Calculated properties

When Cu4NaO2S2 (P3m1) is calculated with DFT (PBE) (remark: doubtful: the cell and its end members may not have kept one structure), the mixing enthalpy with respect to P-3m1 NaCu4S4 and P-3m1 NaCu4O4 is 71.12 meV/atom.